## CsRbFeF6 [I-4m2, No. 119]
r2SCAN+U shifted to the HSE06 gap results
index of refraction at 589 nm for light polarized perpendicular to the c-axis: 1.61
refractive index along the c axis at 589 nm: 1.68

## YInSnCl6 [P312, No. 149]
r2SCAN+rVV10 shifted to the HSE06 gap results
index of refraction at 589 nm for light polarized perpendicular to the c-axis: 2.04
refractive index along the c axis at 589 nm: 1.98